H/Si(110) (H-capped everywhere but the reacting site), band of the bend of SiH bonded to three Si (4 modes per cell) at the reacting site before the step SiH3* → SiH* + H2(g) (at two bonded surface atoms (Ge-SiH3 and Ge-H)), 1.3 nm² cell by PBEsol (remark: not checked against measurements) -> IR intensity per cell from the dynamic dipole normal to the surface 1.5 km/mol
α-cristobalite SiO$_{2}$(101) slab bearing 4.9 single silanols (≡Si-OH) per square nanometer of surface, band of the skeletal bend at CH bonded to two C and Ru (mixed with the bend of CH bonded to two C and Ru; skeletal bend at Ru bonded to five C and two O; the higher in wavenumber of 2 such; one mode per cell) at the reacting site after the step O-H* + RuCp2 → O-Ru(C5H5)* + CpH, 1.6 nm² cell by PBEsol (remark: not checked against measurements; the product may have lower forms; rough, from few k-points) -> IR band intensity per simulation cell (sum over both field directions parallel to the surface) 14 km/mol